Computed values

Formula & Case & Functional & Remark & Lower bound on log₁₀(r_TiN(100)/r_SiO2) at 150 °C & log10(r_TiN(100)/r_SiO2) upper bound (150 °C) \\
\hline
bare TiN(100) versus amorphous SiO2 with 4.1 OH per nm² & initial uptake of bis(tert-butylimido)bis(dimethylamido)molybdenum after the inhibitor trimethoxy(propyl)silane (100 Pa; a full layer wherever it stays), precursor at 10 Pa & transition-state theory on optB88-vdW//r2SCAN+rVV10 (no better than guessing on published processes) & r2SCAN+rVV10 missed its lab check on sticking probabilities; first steps on ideal surfaces, not a film's selectivity; one patch of a glass that a learned potential made; the limits are for a further step that takes 1 s or no time; the slab has a lower form; this approach missed its lab check on selectivity; uptake on SiO2 may be too high; uptake on TiN(100) may be too high & -26.6 & -22.7 \\